ScPt5Al2 [I4/mmm] by DFT-r2SCAN → net spin moment 0.00 μB per atom
NaAu3O4 [Pm-3n, No. 223] by DFT-r2SCAN → net spin moment 0.00 μB per atom
Ti9SnO20 [I-4, No. 82] by DFT-r2SCAN → net spin moment 0.00 μB per atom
MgAg3Al [P21/c] by DFT-r2SCAN → net spin moment 0.00 μB per atom